DFT results

PBEsol+DMFT run on Ba2LaTi2O7 (space group I4/mmm) finished: largest long-lived d-shell local moment in the paramagnetic state = 0.225 μB, largest instantaneous d-shell magnetic moment = 1.253 μB
PBEsol+DMFT run on CrPd14Te (space group P4/mmm), Te_{Pd}^× defect (site 3 of 5), 32-atom cell finished: largest long-lived d-shell local moment in the paramagnetic state = 4.397 μB, largest instantaneous d-shell magnetic moment = 4.475 μB
PBEsol+DMFT run on Nb2C (space group P-3m1) finished: largest long-lived d-shell local moment in the paramagnetic state = 0.093 μB, largest instantaneous d-shell magnetic moment = 1.682 μB
PBEsol+DMFT run on YNiP (space group P63/mmc) finished: largest long-lived d-shell local moment in the paramagnetic state = 0.036 μB, largest instantaneous d-shell magnetic moment = 0.981 μB
PBEsol+DMFT run on TaMoFe4 (space group F-43m) finished: largest long-lived d-shell local moment in the paramagnetic state = 0.911 μB, largest instantaneous d-shell magnetic moment = 2.025 μB
PBEsol+DMFT run on Fe2PtPdNi2 (101) surface (space group P4/mmm), 5.1 Å film finished: largest long-lived d-shell local moment in the paramagnetic state = 2.869 μB, largest instantaneous d-shell magnetic moment = 2.972 μB
PBEsol+DMFT run on ordered W0.5Mo0.5Ge2, slab model of the (110) surface, about 9 Å thick, with Ti for the outermost Mo finished: largest long-lived d-shell local moment in the paramagnetic state = 0.406 μB, largest instantaneous d-shell magnetic moment = 1.738 μB, quasiparticle mass enhancement = 1.118
PBEsol+DMFT run on ordered Hf0.6Ti0.4N (space group I4/mmm) finished: largest long-lived d-shell local moment in the paramagnetic state = 0.168 μB, largest instantaneous d-shell magnetic moment = 1.465 μB, quasiparticle mass enhancement = 1.185
PBEsol+DMFT run on 1T-VSe2, Pb_{V} defect, 25% Pb finished: largest long-lived d-shell local moment in the paramagnetic state = 1.123 μB, largest instantaneous d-shell magnetic moment = 2.089 μB
PBEsol+DMFT run on Cu3Au-type VPt3 finished: largest long-lived d-shell local moment in the paramagnetic state = 1.366 μB, largest instantaneous d-shell magnetic moment = 2.221 μB
PBEsol+DMFT run on Zn2CrAl3O8 (space group R-3m) finished: largest long-lived d-shell local moment in the paramagnetic state = 2.948 μB, largest instantaneous d-shell magnetic moment = 3.079 μB
PBEsol+DMFT run on Fe7Rh (space group Im-3m) finished: largest long-lived d-shell local moment in the paramagnetic state = 2.302 μB, largest instantaneous d-shell magnetic moment = 2.621 μB